Task: estimate the MACE-MPA-0 (machine-learned potential) result for HfV3N4 (Pmm2).
Answer: volume 9.4 Å³/atom